Computed values

compound & system & functional & Hirshfeld charge on Y [e] & Hirshfeld charge on one –OCH2CH3 ligand [e] \\
\hline
gaseous Y(OEt)3 & name: triethoxoyttrium & ωB97X-D3(BJ) & 0.97 & -0.33 \\